V2Au6AlC(001) slab (space group P2/m) by r2SCAN meta-GGA -> surface formation energy 0.84 J/m²
CaIn2O4 (space group Fd-3m), interstitial H by a hydrogen-like model (on r2SCAN's band mass) -> donor depth below the CBM calculated with DD-RSH-CAM 0.05 eV, DD-RSH-CAM energy separation between the deepest defect level and the nearer of the VBM and CBM 0.05 eV
MgTiW3N6 (space group P6322) by r2SCAN meta-GGA -> crystallographic density D_x 10.48 g/cm³, energy relative to competing phases -63 meV per atom, cohesive energy (E_coh) 6.43 eV per atom, DOS at the Fermi level 0.01 per eV per atom
BaPt (space group P63/mmc), (10-12) surface by DFT (PBE) -> WF 2.50 eV
CsThAu4(0001) slab (space group P6/mmm), another cut of the same face by r2SCAN meta-GGA -> surface formation energy 0.41 J/m²
AgPaTe3 (space group Cmcm) by r2SCAN+rVV10 -> calculated electronic band gap 0.00 eV
silicon (111) surface strained by +3% with phosphorus on two thirds of its sites and CF3 on the rest by DFT (PBEsol) (remark: counted from the hydrogen-terminated face) -> change in surface stress (Δf) 2.97 N/m
MgH2F4(010) slab (space group Pmn21) by r2SCAN+rVV10 -> surface formation energy 0.26 J/m²